DFT results

Within rVV10, bismuth disulfide (space group No. 2) is found to have a volume of 27.6 Å³/atom.